crystal & case & functional & result \\
\hline
bimolecular gas-phase addition step N2H4 + MoOCl3 → Mo(NH2NH)(OH)Cl3 & - & ωB97X-D3(BJ) & d(H–N) of the broken bond in the product 3.98 angstrom; Mayer bond order of the broken H-N bond in the product 0.00; length of the newly formed Mo–N bond in the product 2.02 angstrom; product Mayer bond order for the newly created Mo–N bond 1.56; length of the newly formed H–O bond in the product 0.97 angstrom; product Mayer bond order for the newly created H–O bond 0.92 \\
transition state of the gas-phase protolysis Ta((CH3)3CN)(N(CH3)2)3 + (CH3)3CNH2 → Ta((CH3)3CNH)((CH3)3CN)(N(CH3)2)2 + HN(CH3)2 & on the singlet potential energy surface & ωB97X-D3(BJ) & d(H–N) of the forming bond 1.30 angstrom; Mayer bond order of the incipient H···N bond 0.42 \\